{"compound": "YMg₄Au₅", "space_group": "No. 123", "method": "r²SCAN", "K0 [GPa]": 90}
{"compound": "La₂Au₄Zn₃Ga", "space_group": "No. 115", "method": "r²SCAN", "formation energy [eV/atom]": -0.65}
{"compound": "Ra₄LaIr₃O₁₂", "space_group": "No. 12", "method": "r²SCAN", "energy offset ΔE to the next same-spin valence band [eV]": 0.09}
{"compound": "Rb₃Tl₂US₆", "space_group": "No. 12", "method": "HSE", "largest unsigned sphere-projected magnetic moment among uranium sites [μ_B]": 0.49}
{"compound": "NaCrHfS4", "space_group": "P2/m", "method": "r2SCAN shifted to the HSE06 gap", "calculated absorption onset relative to the band gap [eV]": 0.12, "photon energy at which the direct absorption coefficient reaches 10 μm⁻¹ [eV]": 2.64, "direct absorption coefficient at 589 nm [per μm]": 0.00, "theoretical maximum power conversion efficiency of a 0.5 μm thick solar cell from direct absorption [%]": 16.2}
{"compound": "K₂AgBr₄", "space_group": "No. 123", "method": "r2SCAN+rVV10 shifted to the HSE06 gap", "static index of refraction (electronic only)": 2.57, "high-frequency dielectric constant ε∞": 6.62, "RI at 589 nm": 1.88, "optical birefringence (λ → ∞)": 1.240, "birefringence at 589 nm": 0.312, "photon energy at which the direct absorption coefficient reaches 1 μm⁻¹ [eV]": 1.24}
{"compound": "EuPtSb", "space_group": "No. 62", "method": "r²SCAN", "average Eu Bader charge [e]": 1.38, "average Pt Bader charge [e]": -1.23, "average Sb Bader charge [e]": -0.15}
{"compound": "SrCa₄P₈", "space_group": "No. 12", "method": "r²SCAN", "energy offset between the first and second valence bands [eV]": 0.23}